DFT results

When F substituting for Se in lithium indium diselenide (space group Pna2_1) (4a position with (x, y, z) = (0.08, 0.12, 0.37)) is calculated with r2SCAN+rVV10 with HSE06 band edges, the zero-phonon line for hole capture in charge state -1 is 1.41 eV, the relaxation energy E_rel (hole capture, initial charge -1) is 0.77 eV, the ⟨ħω⟩ (h⁺ capture, initial q = -1) is 16 meV, the Huang–Rhys factor S (lower bound, hole capture, q = -1) is 47.5, the classical nonradiative hole-trapping barrier (defect charge -1 before capture) is 0.14 eV and the peak emission energy Eem for hole capture at charge -1 (if radiative) is 0.64 eV.
When the (100) facet of B20 PtAl (space group P2_13) (PtAl-terminated, with PtAl beneath) is calculated with r2SCAN meta-GGA, the mean in-plane tensile surface stress is 1.9 N/m.
We ran r2SCAN+rVV10 on a random alloy of Cu2CdGeTe2.5Se1.5 (space group I-42m) and found that its mean nearest-neighbour Cu–Te distance is 2.55 Å, its mean nearest-neighbour Cu–Se distance is 2.41 Å, its mean nearest-neighbour Cd–Te distance is 2.81 Å, its mean nearest-neighbour Cd–Se distance is 2.67 Å, its mean nearest-neighbour Ge–Te distance is 2.61 Å and its mean nearest-neighbour Ge–Se distance is 2.44 Å.
We ran r2SCAN with HSE06 band edges on Mg substituting for Cu in Cu1 S2 Y1 (space group Pnma) (in the growth regime where the defect forms most readily) (remark: further charges may be stable) and found that its defect formation energy at mid-gap is 1.08 eV.
When the (110) facet of Al1 F5 Mn1 (space group Cmcm) (terminated by 2 F, with Al beneath, from the bulk band edges) is calculated with r2SCAN+U, the ionisation energy is 7.0 eV.
We ran r2SCAN meta-GGA on a chemically disordered alloy of Be0.967Ag0.033Se (space group F-43m) (remark: Its Ag was calculated without spin, though such an ion may have a moment. In our three tests the state with spin was the lower, so these values may be a wrong state's) and found that its E_form is -0.9 eV atom⁻¹.
We ran HSE06 hybrid DFT on a N–N defect pair (N_O–N_O) in hexagonal lanthanum oxide (remark: the host may rearrange around N_O–N_O(+8); N_O–N_O(+8) may not be converged; a level of N_O–N_O may be missing; shallow levels aren't counted) and found that its most positive stable net charge is 8 e.
We ran r2SCAN meta-GGA on the (0001) facet of Pt2 Sn1 Tb1 (space group P6_3/mmc) (terminated by half a layer of Pt, with Sn beneath and, on the other side, terminated by half a layer of Pt, with Tb beneath) and found that its surface energy γ̄ (mean of top and bottom surfaces) is 1.37 J m⁻² and its mean tensile surface stress τ (in-plane average) is 1.2 N/m.
When the (111) facet of Ge1 Ni2 Zn3 (space group Fd-3m) (terminated by 3 Zn, with 3 Ni beneath) is calculated with r2SCAN meta-GGA, the work function φ is 4.5 eV.
When Sn on As's site in MgAs2 (space group I4122) (in the growth that favours it most) is calculated with r2SCAN with HSE06 band edges, the defect formation energy at mid-gap is 1.64 eV.
We ran r2SCAN meta-GGA on the (001) facet of Au2 Cu1 F8 (space group P2_1/c) (terminated by half a layer of Au2F6, with F beneath, from the bulk band edges) and found that its ionisation energy is 8.2 eV.
We ran r2SCAN meta-GGA on the (001) facet of H2 O8 Se2 Zn1 (space group P2_1/c) (O-terminated, with H, O (out of SeO), Se (out of SeO), O and O beneath) and found that its γ_surf is 0.3 J m⁻².
When the (111) surface of MgCu2-type SrAl2 (space group Fd-3m) (ending in half a plane of Al over Sr) is calculated with r2SCAN meta-GGA, the shift of the outer Al atoms toward the vacuum, relative to the slab midplane is -0.47 Å.
When S substituting for O in Ca2(C2O4)Cl2·2H2O (space group C2/m) (Wyckoff position 8j (0.11, 0.32, 0.99)) is calculated with r2SCAN with HSE06 band edges (remark: further charges may be stable), the (2+/+) thermodynamic transition level above the valence band edge is 0.74 eV, the (2+/+) thermodynamic transition level below the conduction band edge is 4.52 eV, the (+/0) thermodynamic transition level above the valence band edge is 1.24 eV and the (+/0) thermodynamic transition level below the conduction band edge is 4.02 eV.
We ran r2SCAN meta-GGA on the (010) facet of Al2 As2 Cs2 O7 (space group Imm2) (terminated by half a layer of Cs2O, with AlO beneath) and found that its offset of occupied surface levels above the VB edge is 0.81 eV, its empty surface state depth below EC is 0.44 eV and its mean in-plane tensile surface stress is 0.3 N/m.
We ran r2SCAN with HSE06 band edges on a Hf-on-Ca antisite in Ca3 Hf4 O12 Sr1 (space group Pm) (1a position with (x, y, z) = (0.48, 0, 0.51)) (remark: further charges may be stable) and found that its unpaired electron number in the q = +2 state is 0.00, its unpaired electron number in the q = +1 state is 1 and its unpaired electron number in the q = 0 state is 0.00.
We ran r2SCAN meta-GGA on paired Rh-on-Si and Si-on-Rh antisites in La1 Rh2 Si2 (space group I4/mmm) (charge: 0) and found that its swap energy ΔE_swap for two nearby atoms is 2.50 eV.
When the (112) facet of strontium disulfide (space group I4/mcm) (S-terminated, with Sr2S2 beneath, from the bulk band edges) is calculated with r2SCAN meta-GGA, the ionisation energy is 4.0 eV.
When Si substituting for Al in CuAu-ordered copper aluminum disulfide (in the growth regime where the defect forms most readily) is calculated with r2SCAN with HSE06 band edges, the E_f(q = +1, EF = E_VBM) is -0.31 eV, the E_f(q = -1, EF = E_VBM) is 3.89 eV and the E_f(q = -2, EF = E_VBM) is 7.05 eV.
We ran r2SCAN meta-GGA on the (010) facet of Ca1 Sn1 (space group Cmcm) (Ca-terminated, with Sn beneath) and found that its mean in-plane tensile surface stress is 0.5 N/m.
When the (100) facet of mercury(II) hydroxide fluoride (space group P2_12_12_1) (terminated by half a layer of Hg, with H beneath) is calculated with r2SCAN meta-GGA, the shift of the outer Hg atoms toward the vacuum, relative to the slab midplane is -0.92 Å.
We ran r2SCAN+rVV10 with HSE06 band edges on P substituting for S in Ag3 Nb1 S4 (space group P-43m) (in the growth regime where the defect forms most readily) and found that its E_f(q = 0, EF = E_VBM) is 2.72 eV and its E_f(q = -1, EF = E_VBM) is 3.73 eV.
We ran DD-RSH-CAM on N substituting for O in B4 Ba2 O11 Sc2 (space group C2/c) (at (0, 0.58, 0.25) on a 4e lattice site) and found that its (+/0) thermodynamic transition level above the valence band edge is 1.94 eV, its (+/0) thermodynamic transition level below the conduction band edge is 5.71 eV, its (0/-) thermodynamic transition level above the valence band edge is 3.63 eV and its (0/-) thermodynamic transition level below the conduction band edge is 4.02 eV.
When a random alloy of Zr0.741Te0.259Se2 (space group P-3m1) is calculated with r2SCAN+rVV10, the E_form is -1.2 eV atom⁻¹.
When S substituting for P in Ca1 Ga2 P2 (space group P6_3/mmc) is calculated with r2SCAN with HSE06 band edges, the unpaired electron number in the q = +1 state is 0.00, the unpaired electron number in the q = 0 state is 1 and the unpaired electron number in the q = -1 state is 0.00.
We ran r2SCAN with HSE06 band edges on Al substituting for Mg in α-magnesium silver antimonide (in the growth regime where the defect forms most readily) (remark: further charges may be stable) and found that its E_f(q = +1, EF = E_VBM) is 0.81 eV and its E_f(q = 0, EF = E_VBM) is 1.10 eV.
When a Sn interstitial in Ca6 O8 Sn1 (space group Fm-3m) is calculated with r2SCAN with HSE06 band edges, the (4+/2+) thermodynamic transition level above the valence band edge is 2.04 eV, the (4+/2+) thermodynamic transition level below the conduction band edge is 2.86 eV, the (2+/0) thermodynamic transition level above the valence band edge is 4.05 eV, the (2+/0) thermodynamic transition level below the conduction band edge is 0.85 eV, the (0/-) thermodynamic transition level above the valence band edge is 4.81 eV and the (0/-) thermodynamic transition level below the conduction band edge is 0.09 eV.
When Ge vacancy in titanite-type CaGe2O5 (space group C2/c) (site 4e at 0 0.69 0.25) is calculated with HSE06 hybrid DFT (remark: further charges may be stable), the (0/2-) thermodynamic transition level above the valence band edge is 2.47 eV, the (0/2-) thermodynamic transition level below the conduction band edge is 2.15 eV, the (2-/4-) thermodynamic transition level above the valence band edge is 3.10 eV and the (2-/4-) thermodynamic transition level below the conduction band edge is 1.53 eV.
When the (110) facet of C1 Fe1 Mg1 Y2 (space group P4/mmm) (terminated by half a layer of Y, with MgFeC beneath) is calculated with r2SCAN meta-GGA, the shift of the outer Y atoms toward the vacuum, relative to the slab midplane is 0.03 Å.
When Ag on C's site in C (space group Fd-3m) is calculated with HSE06 hybrid DFT, the (2+/+) thermodynamic transition level above the valence band edge is 0.41 eV, the (2+/+) thermodynamic transition level below the conduction band edge is 4.89 eV, the (+/0) thermodynamic transition level above the valence band edge is 1.92 eV, the (+/0) thermodynamic transition level below the conduction band edge is 3.38 eV, the (0/-) thermodynamic transition level above the valence band edge is 2.94 eV and the (0/-) thermodynamic transition level below the conduction band edge is 2.36 eV.
We ran r2SCAN meta-GGA on the (001) surface of La2Ir3Sb4 (space group Pnma) (ending in Sb over IrSb) and found that its work function φ is 4.0 eV.
We ran r2SCAN meta-GGA on the (010) facet of Bi2 Cu1 S5 Sn1 (space group Cmc2_1) (Bi-terminated, with S beneath) and found that its work function φ is 4.0 eV.